First-principles data

At the HSE level, vacant O site near the junction of HfO2 with the (001) surface of Ge (0.2 Å into the amorphous HfO2 from interface 2, the lower (001) face of Ge against HfO2, at a site bonded to 2 Ge + 1 Hf) (remark: one site in one model; one charge is only metastable; includes a wider rearrangement of the stack; a lower structure may be missing; this method missed its lab check) shows an ε(+2/0) − E_VBM, Ge of -0.29 eV, a depth of the (+2/0) transition level below the Ge conduction band edge of 0.96 eV, an ε(+2/0) − E_VBM, a-HfO2 of 1.50 eV and a CTL (+2/0) depth below the a-HfO2 CBM of 4.06 eV.